{"compound": "CaO₂(001) (I4/mmm) grown on Ca₂SnO₄(101) (Pbam)", "method": "r2SCAN+rVV10 with HSE06 band edges", "valence offset (film less substrate) [eV]": 0.196, "conduction offset (film less substrate) [eV]": 0.832}
{"compound": "InSe(0001) (P6̄m2) grown on Ge₄As₂Te₇(0001) (R3̄m)", "method": "r2SCAN+rVV10 with HSE06 band edges", "valence offset (film less substrate) [eV]": -1.08, "conduction offset (film less substrate) [eV]": -0.140}
{"compound": "CdO(100) (Fm3̄m) grown on SrTiO₃(110) (Pm3̄m), lattice match 2", "method": "r2SCAN+rVV10 with HSE06 band edges", "valence offset (film less substrate) [eV]": 0.338, "conduction offset (film less substrate) [eV]": -2.12}
{"compound": "R-3m TlSbTe2(10-14) on F-43m CdTe(110)", "method": "r2SCAN+rVV10 with HSE06 band edges", "valence offset (film less substrate) [eV]": 0.747, "conduction offset (film less substrate) [eV]": -0.433}
{"compound": "AlInN₂(110) (Pmc2₁) [wurtzite (10-10)] grown on BaPdS₂(010) (Cmcm), lattice match 2", "method": "r2SCAN+rVV10 with HSE06 band edges", "valence offset (film less substrate) [eV]": -0.176, "conduction offset (film less substrate) [eV]": 1.14}
{"compound": "I-42d AgAlS2(101) on F-43m GaAs(110)", "method": "r2SCAN+rVV10 with HSE06 band edges", "valence offset (film less substrate) [eV]": -1.43, "conduction offset (film less substrate) [eV]": 0.457}
{"compound": "BaBiO₃(111) (C2/m) grown on AgAlSe₂(101) (I4̄2d)", "method": "r2SCAN+rVV10 with HSE06 band edges", "valence offset (film less substrate) [eV]": -0.157, "conduction offset (film less substrate) [eV]": -1.88}
{"compound": "TiS₃(001) (P2₁/m) grown on SnO₂(110) (P4₂/mnm), lattice match 2", "method": "r2SCAN+rVV10 with HSE06 band edges", "valence offset (film less substrate) [eV]": 2.99, "conduction offset (film less substrate) [eV]": 1.23}
{"compound": "Ba₂ZnAs₂(010) (Ibam) grown on Mg₂Ge(110) (Fm3̄m)", "method": "r2SCAN+rVV10 with HSE06 band edges", "valence offset (film less substrate) [eV]": -0.430, "conduction offset (film less substrate) [eV]": 0.265}
{"compound": "RbBr(100) (Fm3̄m) grown on Ge(111) (Fd3̄m)", "method": "r2SCAN+rVV10 with HSE06 band edges", "valence offset (film less substrate) [eV]": -3.03, "conduction offset (film less substrate) [eV]": 1.66}
{"compound": "Sc₂Te₃(001) (Fddd) grown on AlInP₂(100) (P4̄m2) [zincblende (110)]", "method": "r2SCAN+rVV10 with HSE06 band edges", "valence offset (film less substrate) [eV]": 0.954, "conduction offset (film less substrate) [eV]": -0.904}
{"compound": "ZnSe(110) (F4̄3m) grown on BN(0001) (P6₃/mmc)", "method": "r2SCAN+rVV10 with HSE06 band edges", "valence offset (film less substrate) [eV]": 0.629, "conduction offset (film less substrate) [eV]": -2.55}
{"compound": "BeAl₂O₄(101) (Pnma) grown on Ta₃N₅(110) (Cmcm)", "method": "r2SCAN+rVV10 with HSE06 band edges", "valence offset (film less substrate) [eV]": -1.71, "conduction offset (film less substrate) [eV]": 4.46}
{"compound": "Fm-3m Cs2PbCl6(110) on Fd-3m Si(110), fit 2", "method": "r2SCAN+rVV10 with HSE06 band edges", "valence offset (film less substrate) [eV]": -1.71, "conduction offset (film less substrate) [eV]": -0.405}
{"compound": "K₂PdCl₆(111) (Fm3̄m) grown on InGaO₃(0001) (P6₃/mmc)", "method": "r2SCAN+rVV10 with HSE06 band edges", "valence offset (film less substrate) [eV]": 0.0535, "conduction offset (film less substrate) [eV]": -1.11}
{"compound": "SrZn₂P₂(101̄1) (P3̄m1) grown on GaAs(100) (F4̄3m), lattice match 3", "method": "r2SCAN+rVV10 with HSE06 band edges", "valence offset (film less substrate) [eV]": -0.0688, "conduction offset (film less substrate) [eV]": 0.0708}
{"compound": "HfSe₃(001) (P2₁/m) grown on C(100) (Fd3̄m), lattice match 2", "method": "r2SCAN+rVV10 with HSE06 band edges", "valence offset (film less substrate) [eV]": 0.386, "conduction offset (film less substrate) [eV]": -4.09}
{"compound": "NaMgAs(001) (P4/nmm) grown on GeTe(112̄0) (R3m)", "method": "r2SCAN+rVV10 with HSE06 band edges", "valence offset (film less substrate) [eV]": -0.246, "conduction offset (film less substrate) [eV]": 0.804}
{"compound": "MgS(100) (Fm3̄m) grown on RbLuS₂(101̄4) (R3̄m)", "method": "r2SCAN+rVV10 with HSE06 band edges", "valence offset (film less substrate) [eV]": -0.376, "conduction offset (film less substrate) [eV]": 0.225}
{"compound": "Nb₂O₅(111) (C2/c) grown on CdS(112̄0) (P6₃mc)", "method": "r2SCAN+rVV10 with HSE06 band edges", "valence offset (film less substrate) [eV]": -1.43, "conduction offset (film less substrate) [eV]": 0.485}
{"compound": "LiH(100) (Fm3̄m) grown on Ba₂ZrO₄(001) (I4/mmm)", "method": "r2SCAN+rVV10 with HSE06 band edges", "valence offset (film less substrate) [eV]": 1.26, "conduction offset (film less substrate) [eV]": 0.610}
{"compound": "Sb₂Se₃(100) (Pnma) grown on BaSnO₃(110) (Pm3̄m)", "method": "r2SCAN+rVV10 with HSE06 band edges", "valence offset (film less substrate) [eV]": 2.14, "conduction offset (film less substrate) [eV]": 0.898}
{"compound": "ZnSe₂(100) (Pa3̄) grown on NdOBr(001) (P4/nmm)", "method": "r2SCAN+rVV10 with HSE06 band edges", "remark": "4f levels left out", "valence offset (film less substrate) [eV]": 2.42, "conduction offset (film less substrate) [eV]": -1.42}
{"compound": "BaZrO₃(110) (Pm3̄m) grown on Cu₂SiS₃(010) (Cc)", "method": "r2SCAN+rVV10 with HSE06 band edges", "valence offset (film less substrate) [eV]": -2.91, "conduction offset (film less substrate) [eV]": -0.739}
{"compound": "RbI(100) (Fm3̄m) grown on Ca₂GeO₄(100) (Pnma)", "method": "r2SCAN+rVV10 with HSE06 band edges", "valence offset (film less substrate) [eV]": 0.970, "conduction offset (film less substrate) [eV]": 0.122}
{"compound": "I4/mmm Sr2TiO4(001) on I4/mmm PbF4(001)", "method": "r2SCAN+rVV10 with HSE06 band edges", "valence offset (film less substrate) [eV]": 3.11, "conduction offset (film less substrate) [eV]": 2.89}
{"compound": "Bi₂S₃(100) (Pnma) grown on TiO₂(112) (I4₁/amd)", "method": "r2SCAN+rVV10 with HSE06 band edges", "valence offset (film less substrate) [eV]": 2.06, "conduction offset (film less substrate) [eV]": 0.0947}
{"compound": "P63/mmc BaAgP(0001) on Fd-3m Si(111)", "method": "r2SCAN+rVV10 with HSE06 band edges", "valence offset (film less substrate) [eV]": 0.482, "conduction offset (film less substrate) [eV]": 0.102}
{"compound": "RbNdS₂(101̄1) (R3̄m) grown on CuInS₂(110) (I4̄2d)", "method": "r2SCAN+rVV10 with HSE06 band edges", "remark": "4f levels left out", "valence offset (film less substrate) [eV]": -0.901, "conduction offset (film less substrate) [eV]": 0.986}
{"compound": "CaMg₂Bi₂(101̄1) (P3̄m1) grown on BaS(100) (Fm3̄m)", "method": "r2SCAN+rVV10 with HSE06 band edges", "valence offset (film less substrate) [eV]": 3.04, "conduction offset (film less substrate) [eV]": 0.546}
{"compound": "La₂O₂Te(101) (I4/mmm) grown on MoTe₂(0001) (P6₃/mmc)", "method": "r2SCAN+rVV10 with HSE06 band edges", "valence offset (film less substrate) [eV]": 0.657, "conduction offset (film less substrate) [eV]": 2.07}
{"compound": "Fm-3m ZrO2(111) on C2/m As2Te3(001)", "method": "r2SCAN+rVV10 with HSE06 band edges", "valence offset (film less substrate) [eV]": -2.89, "conduction offset (film less substrate) [eV]": 1.44}